{"formula": "clean (-111) surface of monoclinic HfO2", "case": "one impact of a neutral 25 eV Xe atom, incident at 90° to the surface plane, undeflected path 0.80 Å from O and 1.59 Å from Hf, respectively 1.2 and 1.2 Å beneath the highest host atom, depth positive below that atom, target temperature 0 K", "xc": "r²SCAN molecular dynamics", "remark": "one trajectory, not a mean", "depth of the projectile at t = 60.2 fs [angstrom]": -0.09, "depth of the projectile at t = 80.1 fs [angstrom]": 0.35, "depth of the projectile at t = 163.8 fs [angstrom]": 0.03, "depth of the projectile at t = 220.8 fs [angstrom]": -1.07, "depth of the projectile at t = 247.8 fs [angstrom]": -1.68, "depth of the projectile at t = 301.6 fs [angstrom]": -2.90}